First-principles data

With DFT-PBE, we obtain for C14 ScMn$_{2}$ (P6$_{3}$/mmc) a formation energy of -0.13 eV per atom.